Simulation summary

Fe2LaO6Sb (R3) by GGA-PBE => density of electronic states g(E) within roughly 0.2 eV on either side of the Fermi level 0.407 states/eV per atom, spin polarization around the Fermi energy -99.92 %, largest single-site spin moment (m_max) 3.537 μ_B